Computed values

According to SevenNet-0 (machine-learned potential), NbNi2Al [P63/mmc] has a bulk modulus of 183 GPa.

At the DFT-PBEsol level, Cu2TlAlS4 [I-4] shows a bulk modulus of 77 GPa.

At the DFT-PBEsol level, BaCa2LaNi [P4/mmm] shows a bulk modulus of 27 GPa.

At the MACE-MPA-0 (machine-learned potential) level, Ta3W2Ru [Cmm2] shows a bulk modulus of 265 GPa.

According to DFT-HSE06, TiIr2Al [I4/mmm] has a bulk modulus of 260 GPa.

According to WC, ordered Mg0.4Zn0.6Se [I-4m2] has a bulk modulus of 63 GPa.

At the PET-OMat-S (machine-learned potential) level, PtAgCu2 [P2/m] shows a bulk modulus of 150 GPa.

According to MACE-MPA-0 (machine-learned potential), ordered ScPt2Zn0.5Cd0.5 [Cmmm] has a bulk modulus of 156 GPa.

According to DFT-PBEsol, AuZnGa [P-62m] has a bulk modulus of 95 GPa.

According to DFT-PBEsol, Mg3ZnS3Te [R3m] has a bulk modulus of 55 GPa.

According to PET-MAD-S 1.6 (machine-learned potential), Ag2SnSeTe2 [Cmc2_1] has a bulk modulus of 42 GPa.

At the SevenNet-0 (machine-learned potential) level, kesterite Ag2ZnSiS4 shows a bulk modulus of 55 GPa.